First-principles data

(224̄3)[11̄00] symmetric tilt grain boundary in hcp Ru / r²SCAN / r_void,max (void center to nearest nucleus): 2.12 angstrom
Σ29 (423)[11-2] symmetric tilt grain boundary in CsCl-type RhAl / r²SCAN / r_void,max (void center to nearest nucleus): 2.16 angstrom
(021) twin boundary in C54 TiSi₂, a, b, c in order of increasing length / r²SCAN / r_void,max (void center to nearest nucleus): 2.36 angstrom
Σ5 (210)[001] symmetric tilt grain boundary in θ-CuAl2 / r²SCAN / r_void,max (void center to nearest nucleus): 1.97 angstrom
(411) twin boundary in rutile SnO2 / r²SCAN (remark: a lower structure may exist) / r_void,max (void center to nearest nucleus): 2.36 angstrom
the Σ9 (110) twist grain boundary in fcc Al / r²SCAN / r_void,max (void center to nearest nucleus): 2.24 angstrom
the antiphase boundary on (3 1 0) with displacement vector 1/2[1 -1 1] in CsCl-type IrAl / r²SCAN / circumradius of the largest empty Delaunay sphere through the nuclei: 1.81 angstrom
symmetric (221)[11̄0] tilt boundary of a β-Sn bicrystal / r²SCAN (remark: r2SCAN puts another bulk phase lower; the boundary is a wide layer) / r_void,max (void center to nearest nucleus): 2.86 angstrom
47° asymmetrical (1̄ 0 1)/(0 0 1̄) grain boundary of NiSi (MnP structure) / r²SCAN (remark: may depend on the cell's size) / circumradius of the largest empty Delaunay sphere through the nuclei: 2.14 angstrom
CSL Σ3 asymmetric tilt grain boundary (771)/(113), common axis [11̄0], in fcc silver / r²SCAN / r_void,max (void center to nearest nucleus): 2.18 angstrom
the (1 1 10)[1-10] symmetric tilt grain boundary in C11b MoSi2 / r²SCAN / r_void,max (void center to nearest nucleus): 2.09 angstrom
β-Ga₂O₃ (3̄01)-TB / r²SCAN / r_void,max (void center to nearest nucleus): 2.39 angstrom
antiphase boundary on (1 1 0) with displacement vector 1/2[1 -1 0] in L12 Al3Sc / r²SCAN / circumradius of the largest empty Delaunay sphere through the nuclei: 2.05 angstrom
the Σ33 (225)[1-10] symmetric tilt grain boundary in bcc Ta / r²SCAN (remark: may depend on the cell's size) / r_void,max (void center to nearest nucleus): 2.16 angstrom
Σ = 5 (110)/(71̄0) asymmetrical tilt boundary about [001] in face-centred cubic Ir / r²SCAN / r_void,max (void center to nearest nucleus): 2.24 angstrom
the (43-73) twin boundary in WC-type TaN / r²SCAN / r_void,max (void center to nearest nucleus): 2.07 angstrom
(103) twin boundary of monoclinic HfO₂ / r²SCAN (remark: a lower structure may exist; may depend on the cell's size) / r_void,max (void center to nearest nucleus): 2.41 angstrom
Σ = 17 [11̄0](223) symmetrical tilt boundary in NaCl-type TaC / r²SCAN / r_void,max (void center to nearest nucleus): 2.00 angstrom
the Σ11 (332)[1-10] symmetric tilt grain boundary in rock-salt TiC / r²SCAN / r_void,max (void center to nearest nucleus): 2.03 angstrom
asymmetric 90° grain boundary (0 0 -1)/(2 -1 0) in D022 Al3Ti / r²SCAN / circumradius of the largest empty Delaunay sphere through the nuclei: 2.22 angstrom
Σ13 (31-40) twin boundary in WC-type MoP / r²SCAN / r_void,max (void center to nearest nucleus): 2.16 angstrom
asymmetric 33.6° grain boundary (-2 -13 5)/(-3 -3 2) (Σ33) in CsCl-type NiAl / r²SCAN / circumradius of the largest empty Delaunay sphere through the nuclei: 2.01 angstrom
the Σ59 (553)[1-10] symmetric tilt grain boundary in fcc Rh / r²SCAN / r_void,max (void center to nearest nucleus): 2.16 angstrom
Σ25(534)[112̄] symmetric tilt GB in bcc Mo / r²SCAN / r_void,max (void center to nearest nucleus): 2.09 angstrom